First-principles data

transition-state theory on r2SCAN+rVV10 (no better than guessing on published processes) run on bare buckled-dimer Si(100)-p(2×2) vs a-SiO2 (4.1 OH/nm²), initial uptake of methylsilane with no inhibitor, under 10 Pa of precursor (remark: this method missed its lab check on sticking probabilities; first steps on ideal surfaces, not a film's selectivity; one patch of a glass that a learned potential made; the slab has a lower form; this approach missed its lab check on selectivity; uptake on bare Si may be too low) finished: log₁₀ of the uptake rate on bare Si relative to that on SiO2 (T = 400 °C) = 9.8, log₁₀ of the uptake rate on bare Si relative to that on SiO2 (T = 500 °C) = 8.5